| compound | space group | system | theory | result |
|---|---|---|---|---|
| AsB5P2Sb2 | C2, #5 | bismuth substituting for antimony, 1 in 8 | r2SCAN | cell parameter a 10.88 Å; cell length b 4.877 Å; unit-cell parameter c 7.690 Å; ⟨dNN⟩ (dopant site, 4-fold coordination) 2.317 Å; relative change in volume per atom 0.624 % |
| Al2AsGaIn3N3P2 | P1, #1 | - | r2SCAN | mean density of states in a window of roughly ±0.4 eV centred on EF 0.147 states/eV per atom; energy relative to the composition-weighted average of Ga4Al2N3AsP2 and In4Al2N3AsP2 in their R3 forms -22.19 meV atom⁻¹ |
| AlAu2Zr (10-10) | P6_3/mmc, #194 | 3.8 Å film | PBEsol | surface energy per unit area 1.93 J m-2 |
| L12 Ir3Ta (311) | - | 4.7 Å film | r2SCAN | average distance from each atom to its closest neighbor 2.585 Å; extent of the slab's atomic coordinates along the surface normal 3.426 Å; shortest nearest-neighbor distance 2.566 Å |